With DFT-PBEsol, we obtain for ZrMoN2 (#187) (same cell size and shape as HfZrN2) a density of states within about 0.2 eV of the Fermi level of 0.697 states/eV per atom and a mean Fermi velocity of 3.202 10⁵ m/s. With PW91, we obtain for NiSi (Pmmn) (+3.6% uniaxial strain along [010]) a density of states within about 0.2 eV of the Fermi level of 0.286 states/eV per atom and a mean Fermi velocity of 5.598 10⁵ m/s. With DFT (r2SCAN), we obtain for GaGeSbSe4 (#119) a density of states within about 0.2 eV of the Fermi level of 0.247 states/eV per atom. Calculations on CrWTe4 (#187) (-1.2% (0001) biaxial strain) with rev-vdW-DF2 (remark: doubtful: the run may have ended in a false, metastable or unconverged electronic or spin state) yield a density of states within about 0.2 eV of the Fermi level of 0.434 states/eV per atom, a spin polarisation near the Fermi level of 56.67 %, a largest spin moment on one atom of 2.188 μB and an energy relative to the unstrained cell of 2.710 meV/atom. Calculations on PtNi3GeSi3 (Pm) (+1.2% biaxial strain in the (010) plane) with DFT (LDA) yield a density of states within about 0.2 eV of the Fermi level of 0.333 states/eV per atom. With DFT (r2SCAN), we obtain for Ge7C (#156) (+1.6% (0001) biaxial strain, out-of-plane dimension fixed) (remark: doubtful: the k-mesh, or the interpolation on it, may be too coarse) a density of states within about 0.2 eV of the Fermi level of 0.064 states/eV per atom. With DFT (LDA), we obtain for CoFe2 (#155) (-2.25% (0001) biaxial strain) a density of states within about 0.2 eV of the Fermi level of 1.361 states/eV per atom. Calculations on CuO (#131) (-1.5% (001) biaxial strain) with DFT-PBE yield a density of states within about 0.2 eV of the Fermi level of 0.562 states/eV per atom, a mean Fermi velocity of 2.955 10⁵ m/s, an energy relative to the unstrained cell of 3.956 meV/atom and a mean in-plane stress, positive in tension of -2.852 GPa. With DFT (r2SCAN), we obtain for orthorhombic PtSi (Pnma) a density of states within about 0.2 eV of the Fermi level of 0.226 states/eV per atom. Calculations on ordered Nb0.5Ta0.5N (#187) with DFT-PBEsol (remark: doubtful) yield a density of states within about 0.2 eV of the Fermi level of 0.069 states/eV per atom. Calculations on NiCu5 (P4/mmm) (-0.5% uniaxial strain along [100]) with DFT-PBEsol yield a density of states within about 0.2 eV of the Fermi level of 0.463 states/eV per atom, an energy relative to the unstrained cell of 0.154 meV/atom and a uniaxial stress, positive in tension of -0.870 GPa. Calculations on B2 AlCo (#221) (2.5 GPa) with DFT-PBEsol yield a density of states within about 0.2 eV of the Fermi level of 0.399 states/eV per atom. Calculations on Si4GeC3 (#215) with revTPSS (remark: doubtful) yield a density of states within about 0.2 eV of the Fermi level of 0.124 states/eV per atom. With DFT-PBEsol, we obtain for Ni5PtFeMn (#25) a density of states within about 0.2 eV of the Fermi level of 0.755 states/eV per atom, a spin polarisation near the Fermi level of -26.46 % and a largest spin moment on one atom of 3.252 μB. With DFT-PBE, we obtain for ZrHfCN (#160) (+2% (0001) biaxial strain, out-of-plane dimension fixed) a density of states within about 0.2 eV of the Fermi level of 0.253 states/eV per atom, a mean Fermi velocity of 8.116 10⁵ m/s, an energy relative to the unstrained cell of 17.72 meV/atom and a mean in-plane stress, positive in tension of 11.05 GPa. Calculations on CuSr2O3 (#71) (+1.5% uniaxial strain parallel to [010]) with revTPSS yield a density of states within about 0.2 eV of the Fermi level of 0.117 states/eV per atom. Calculations on RuAl (Pm-3m) (on the lattice of NiAl) with PBE+SOC yield a density of states within about 0.2 eV of the Fermi level of 0.625 states/eV per atom. With PBE+D3(BJ), we obtain for ReWSe3Te (#156) a density of states within about 0.2 eV of the Fermi level of 0.414 states/eV per atom, a shear modulus (Hill average) of 38.23 GPa, a Young's modulus (Hill average) of 92.73 GPa, an elastic constant C11 of 156.8 GPa, an elastic constant C12 of 20.79 GPa and an elastic constant C13 of 24.22 GPa. With AM05, we obtain for WCrCN (#160) a density of states within about 0.2 eV of the Fermi level of 0.275 states/eV per atom, a mean Fermi velocity of 3.875 10⁵ m/s, a spin polarisation near the Fermi level of -65.21 % and a largest spin moment on one atom of 1.181 μB. With DFT (LDA), we obtain for SnAlMo6 (#200) a density of states within about 0.2 eV of the Fermi level of 0.562 states/eV per atom. Calculations on PdSi (Pm-3m) with DFT-PBEsol yield a density of states within about 0.2 eV of the Fermi level of 0.328 states/eV per atom. With rev-vdW-DF2, we obtain for ReHfS2Se2 (#156) (-1.5% (0001) biaxial strain) a density of states within about 0.2 eV of the Fermi level of 0.571 states/eV per atom, an energy relative to the unstrained cell of 6.901 meV/atom and a mean in-plane stress, positive in tension of -3.372 GPa. Calculations on Ru3LaAs2 (#191) (+0.8% (0001) biaxial strain) with DFT-PBEsol yield a density of states within about 0.2 eV of the Fermi level of 0.661 states/eV per atom and a mean in-plane stress, positive in tension of 1.950 GPa. With rVV10, we obtain for ordered HfSe0.5Te1.5 (#156) (same cell size and shape as Mo2SeTe3) a density of states within about 0.2 eV of the Fermi level of 0.806 states/eV per atom. Calculations on an atomically thin sheet of SnTe2 with AM05 yield a density of states within about 0.2 eV of the Fermi level of 0.481 states/eV per atom. With r2SCAN+rVV10, we obtain for ReVSTe3 (#156) (2 GPa) a density of states within about 0.2 eV of the Fermi level of 0.936 states/eV per atom. Calculations on NbTi3HfN5 (#160) (-1% (0001) biaxial strain) with DFT-PBE yield a density of states within about 0.2 eV of the Fermi level of 0.395 states/eV per atom, an energy relative to the unstrained cell of 3.250 meV/atom and a mean in-plane stress, positive in tension of -4.866 GPa. Calculations on Pt3Ge (#12) with PW91 (remark: doubtful) yield a density of states within about 0.2 eV of the Fermi level of 0.228 states/eV per atom. Calculations on CuPt (#99) (-4.5% uniaxial deformation along [100], cell otherwise fixed) with DFT-PBEsol yield a density of states within about 0.2 eV of the Fermi level of 0.723 states/eV per atom. Calculations on Ag3Sb (#221) with DFT-PBEsol yield a density of states within about 0.2 eV of the Fermi level of 0.288 states/eV per atom and a mean Fermi velocity of 10.62 10⁵ m/s. With DFT-PBE, we obtain for Ni2PtCo2 (#166) (+1.6% (0001) biaxial strain, out-of-plane dimension fixed) a density of states within about 0.2 eV of the Fermi level of 1.261 states/eV per atom, a spin polarisation near the Fermi level of -74.01 % and a largest spin moment on one atom of 1.853 μB. Calculations on ReMoS4 (#6) (+3% (001) biaxial strain) with DFT (LDA) (remark: doubtful: the average over energy may be far from the value at the Fermi level itself, and can even change the other way) yield a density of states within about 0.2 eV of the Fermi level of 0.548 states/eV per atom.